DFT results

rhombohedral Sr2K2Te3 (space group R-3m) by vdW-DF-cx => energy of formation -1.4 eV/atom
rhombohedral Sn2AuSe4 (space group R-3m) by r²SCAN+rVV10 => energy of formation -0.3 eV/atom